Simulation summary

Within PBEsol, tetragonal Mn2Ir4InAl [P4/mmm, #123] is found to have a crystallographic density Dx of 14.85 g/cm³, a mean distance to the closest neighbouring atom of 2.615 Å, a unit cell dimension a of 4.272 Å, a cell length c of 6.253 Å and a mean distance between the indium site and the 8 closest atoms of 2.716 Å.
Ga3Al2N2Sb3 [I-4m2] was studied in PBEsol, where its crystallographic density Dx equals 5.464 g/cm³, its mean distance to the closest neighbouring atom equals 2.245 Å, its unit cell dimension a equals 3.700 Å, its cell length c equals 29.14 Å and its mean distance between the nitrogen site and the 4 closest atoms equals 2.029 Å.
Within r2SCAN, WSi8 [I4/mmm] is found to have a crystallographic density Dx of 5.543 g/cm³, a mean distance to the closest neighbouring atom of 2.608 Å, a unit cell dimension a of 8.468 Å, a cell length c of 3.413 Å and a mean distance between the silicon site and the 12 closest atoms of 2.691 Å.
trigonal TiMoCo8Al2 [P3m1, #156] was studied in PBEsol, where its crystallographic density Dx equals 8.018 g/cm³, its mean distance to the closest neighbouring atom equals 2.399 Å, its unit cell dimension a equals 4.622 Å, its cell length c equals 7.493 Å and its mean distance between the titanium site and the 16 closest atoms equals 2.744 Å.
tetragonal HfRh [P4/mmm, #123] was studied in PBEsol, where its crystallographic density Dx equals 13.91 g/cm³, its mean distance to the closest neighbouring atom equals 2.795 Å, its unit cell dimension a equals 3.194 Å, its cell length c equals 3.292 Å and its mean distance between the hafnium site and the 12 closest atoms equals 2.928 Å.
Within PBEsol, tetragonal Hf2FeCo [P4/mmm, #123] is found to have a crystallographic density Dx of 13.13 g/cm³, a mean distance to the closest neighbouring atom of 2.684 Å, a unit cell dimension a of 3.106 Å and a mean distance between the hafnium site and the 8 closest atoms of 2.686 Å.
Within r2SCAN, monoclinic MnFeCo16 [C2/m, #12] is found to have a crystallographic density Dx of 8.802 g/cm³, a mean distance to the closest neighbouring atom of 2.435 Å, a unit cell dimension a of 8.292 Å, a lattice parameter b of 7.517 Å, a cell length c of 7.039 Å and a lattice angle β of the conventional cell of 115.0 °.
orthorhombic CoPd4NiSn2 [Amm2, #38] was studied in PBEsol, where its crystallographic density Dx equals 11.01 g/cm³, its mean distance to the closest neighbouring atom equals 2.701 Å, its unit cell dimension a equals 4.439 Å, its lattice parameter b equals 5.507 Å, its cell length c equals 9.634 Å and its mean distance between the cobalt site and the 12 closest atoms equals 2.742 Å.
Within PBEsol, Mn3Co4Ga [P4/mmm] is found to have a crystallographic density Dx of 8.780 g/cm³, a mean distance to the closest neighbouring atom of 2.422 Å, a unit cell dimension a of 3.966 Å, a cell length c of 5.655 Å and a mean distance between the manganese site and the 8 closest atoms of 2.426 Å.
Within r²SCAN+D3(BJ), PF5 [P4/n] is found to have a crystallographic density Dx of 2.881 g/cm³, a mean distance to the closest neighbouring atom of 1.558 Å, a unit cell dimension a of 5.778 Å, a cell length c of 4.350 Å and a mean distance between the phosphorus site and the 5 closest atoms of 1.563 Å.
Within PBEsol, rhombohedral NaLaIn2Cl6 [R3, #146] is found to have a crystallographic density Dx of 3.268 g/cm³, a mean distance to the closest neighbouring atom of 2.829 Å, a unit cell dimension a of 7.579 Å, a cell length c of 18.52 Å and a mean distance between the sodium site and the 6 closest atoms of 2.810 Å.
Ca4ZnTe4S [Immm] was studied in HSE06, where its crystallographic density Dx equals 4.366 g/cm³, its mean distance to the closest neighbouring atom equals 2.944 Å, its unit cell dimension a equals 4.227 Å, its lattice parameter b equals 6.344 Å, its cell length c equals 21.79 Å and its mean distance between the zinc site and the 6 closest atoms equals 2.948 Å.